CuC2N2S2, Li substituting for Cu in a sheet, sublattice concentration 1/5 by RPBE => work function 5.7 eV
Ti3Co2NiSi3 (space group Amm2), (110) surface, 5.2 Å film by r2SCAN => work function 4.1 eV